Calculated properties

r²SCAN predicts that Zr diffusion along the Σ5 (310)[001] symmetric tilt grain boundary in fcc Cu (remark: this method missed its lab check) has a solute segregation energy from the preferred site in bulk copper (negative for binding) of -1.71 eV.